[r²SCAN ΔSCF] amorphous InGaZnO4 of low density (5.24 g/cm³), Ga atom (neighbours O at 1.78, 1.84, 1.87 and 1.90 Å; nearest metal In at 2.98 Å; 2.31 Å from the defect) at interstitial H (charge +1; as a hydroxyl; nearest metals Ga at 2.3 Å, Zn at 2.6 Å, Zn at 2.8 Å, Ga at 3.3 Å and In at 3.5 Å) (remark: not checked against measurements; a learned potential made the glass; without the cell's charged background, about 0.2 eV higher per unit of positive charge): core-level Ga 2p binding-energy shift (relative to its element's mean in the defect-free film) = 0.49 eV